Computed values

Crystal & System & Theory & Remark & Thermochemical threshold at 0 K [eV] \\
\hline
gas-phase dissociative ionization e⁻ + InMe2(CF3) → InMe(CF3) + CH3⁺ + 2 e⁻ & - & r2SCAN-D4//ωB97X-D3(BJ) & not checked against measurements & 12.57 \\
the gas-phase ion-pair formation e⁻ + Zr(SiH3)Cl3 → ZrCl3⁺ + SiH3⁻ + e⁻ & - & B2GP-PLYP-D3(BJ)//ωB97X-D3(BJ) & not checked against measurements & 9.00 \\
gas-phase ion-pair formation e⁻ + BCl2(OEt) → BCl(OEt)⁺ + Cl⁻ + e⁻ & - & r2SCAN-D4//ωB97X-D3(BJ) & not checked against measurements & 8.00 \\
gas-phase dissociative electron attachment e⁻ + AlCl2(hfac) → AlCl2⁻ + hfac & hfac: hexafluoroacetylacetonato & r2SCAN-D4//ωB97X-D3(BJ) & not checked against measurements & 3.71 \\
gas-phase dissociative ionization e⁻ + TaMe3 → TaMe2⁺ + CH3 + 2 e⁻ & - & CCSD(T)//ωB97X-D3(BJ) & not checked against measurements; a ground state's spin is unsure & 9.77 \\
dissociative electron attachment to gas-phase SiBr2 yielding SiBr⁻ + Br & - & B2GP-PLYP-D3(BJ)//ωB97X-D3(BJ) & not checked against measurements & 2.36 \\
gas-phase DEA reaction e⁻ + OH → O + H⁻ & - & ωB97M-V//ωB97X-D3(BJ) & not checked against measurements & 3.62 \\
EI fragmentation CoBr(CO) + e⁻ → [CO]⁺ + CoBr + 2e⁻ (gas phase) & - & r2SCAN-D4//ωB97X-D3(BJ) & not checked against measurements; the double hybrid and the other functionals disagree & 16.10 \\
the gas-phase dissociative ionization e⁻ + SiHFI2 → SiHI2 + F⁺ + 2 e⁻ & - & CCSD(T)//ωB97X-D3(BJ) & not checked against measurements & 23.66 \\
the gas-phase dissociative electron attachment e⁻ + Zr(SH)3 → Zr(SH)2 + SH⁻ & - & PBE0-D3(BJ)//ωB97X-D3(BJ) & not checked against measurements; a ground state's spin is unsure & 1.75 \\
the gas-phase dissociative ionization e⁻ + SeHCl → SeCl⁺ + H + 2 e⁻ & - & B2GP-PLYP-D3(BJ)//ωB97X-D3(BJ) & not checked against measurements & 12.18 \\
gas-phase dissociative electron attachment e⁻ + Ir(hfac) → Ir⁻ + hfac & hfac: hexafluoroacetylacetonato & ωB97M-V//ωB97X-D3(BJ) & not checked against measurements & 1.95 \\
the gas-phase dissociative ionization e⁻ + TiCl3(OtBu) → TiCl2(OtBu) + Cl⁺ + 2 e⁻ & - & PBE0-D3(BJ)//ωB97X-D3(BJ) & not checked against measurements & 16.96 \\
gas-phase dissociative electron attachment e⁻ + Si(vinyl)2 → Si(vinyl)⁻ + C2H3 & - & PBE0-D3(BJ)//ωB97X-D3(BJ) & not checked against measurements & 2.32 \\
the gas-phase dissociative electron attachment e⁻ + Me2CO → CH3CO + CH3⁻ & parent molecule: acetone & CCSD(T)//ωB97X-D3(BJ) & not checked against measurements & 3.51 \\
the gas-phase dissociative ionization e⁻ + TiMeCl2 → TiMeCl⁺ + Cl + 2 e⁻ & - & B2GP-PLYP-D3(BJ)//ωB97X-D3(BJ) & not checked against measurements & 12.17 \\